DFT results

With PBEsol, we obtain for HfSiC2 (#160) ([0001] axis strained uniaxially by -2%) (remark: doubtful) an electron band mass of 0.47 m_e.